First-principles data

r2SCAN+rVV10 gives a free-standing (100) film of 8 cation layers cut from tetragonal (P42/nmc) HfO2 (indexed on a 3.6 × 3.6 × 5.2 Å cell, with 1 NH3 taken up on each face per 37 Å² cell) (remark: not checked against measurements; it may have no barrier to the lower form; sensitive to the arrangement of H; only metastable; the k-mesh can miss a band edge) a depth of the bulk conduction band minimum below the mean vacuum level of the two faces of 1.10 eV.
r2SCAN+rVV10 predicts that an unsupported (110) nanosheet comprising 6 cationic layers of t-ZrO2 (P42/nmc) (orientation given for a 3.6 × 3.6 × 5.2 Å bulk cell, each surface carrying 2 adsorbed H2O per 26 Å²) (remark: not checked against measurements; sensitive to the arrangement of H; the k-mesh can miss a band edge) has a depth of the bulk conduction band minimum below the mean vacuum level of the two faces of 1.52 eV.
HSE06 on r2SCAN+rVV10 geometries gives a free-standing (010) film of 8 cation layers cut from polar orthorhombic (Pca21) Hf0.5Zr0.5O2 (polar axis c, Hf and Zr in alternate planes, in-plane lattice relaxed, with areas as cut, bare) (remark: not checked against measurements; the k-mesh can miss a band edge) a depth of the bulk conduction band minimum below the mean vacuum level of the two faces of 2.78 eV.